Calculated properties

According to r²SCAN, the (111) facet of scandium tungsten boride Sc2W5B7 (No. 63) has a surface energy of 2.8 J/m2.
According to r²SCAN, the rubidium hafnium titanium nitride RbHf3TiN5 (No. 156) has a computed band gap of 0.0 eV.
According to r²SCAN, intermetallic VW12Pb (No. 139) has a volume of 17 Å³/atom.
At the r²SCAN+rVV10 level, Sb4Te2Se (No. 166) shows a bulk modulus of 33 GPa.